First-principles data

CH2NH adsorbed on the Cu(111) surface was studied in detailed balance with unit sticking on optB88-vdW//rev-vdW-DF2 (remark: the same calculation in rev-vdW-DF2 missed its lab check on binding energies), where its log10 of the desorption rate constant in s⁻¹ at 200 °C equals 8.6, its log10 of the desorption rate constant in s⁻¹ at 300 °C equals 9.8 and its log10 of the desorption rate constant in s⁻¹ at 400 °C equals 10.6. Within detailed balance with unit sticking on rev-vdW-DF2, Ir(EtCp)(cod) adsorbed on Si-terminated IrSi(011) (axes b < a < c) (cod: 1,5-cyclooctadiene) (remark: this method missed its lab check on binding energies) is found to have a log10 of the desorption rate constant in s⁻¹ at 200 °C of 4.7, a log10 of the desorption rate constant in s⁻¹ at 300 °C of 7.1 and a log10 of the desorption rate constant in s⁻¹ at 400 °C of 8.7.